Simulation summary

orthorhombic Al₂PtNiO₈ (Pmmm, no. 47) by r2SCAN+SOC (remark: doubtful: the cell and its end members may not have kept one structure) => ΔE_mix vs. Pmmm PtAlO₄ and Pmmm NiAlO₄ -8.682 meV/atom